Simulation summary

GGA-PBEsol gives a (100)-oriented surface of Ni₂PtFe₃ (C2/m) (3.8-Å-thick slab) a mean distance to the nearest neighbour of 2.381 Å, a distance between the film's outermost nuclei of 2.342 Å and a shortest distance between two atoms of 2.334 Å.
r²SCAN gives W₃TaC₄ (Pm3̄m) (remark: doubtful: the cell and its end members may not have kept one structure) an energy of mixing from TaC and WC in the Fm-3m structure of -13.52 meV/atom.